Computed values

Si, interstitial zinc (Zn_i), neutral, 1e20 defects/cm³ | PBEsol (partly with r²SCAN force constants) + T-matrix and Boltzmann transport (remark: the same calculation in r2SCAN missed its lab check; from a small supercell, whose images affect the defect strongly) | lattice thermal conductivity at room temperature with a boundary scattering length of 20 nm 11.4 W/(m K) | lattice thermal conductivity at room temperature with a boundary scattering length of 100 nm 20.3 W/(m K) | lattice thermal conductivity at room temperature with a boundary scattering length of 1000 nm 31.4 W/(m K)
BN (F-43m), Sb on B's site, neutral | r²SCAN + T-matrix and Boltzmann transport (remark: this method missed its lab check; rough, as it's largely extrapolated to long waves) | κph (T = 300 K, n_def = 1 × 10²¹ cm⁻³) 55.2 W/(m K)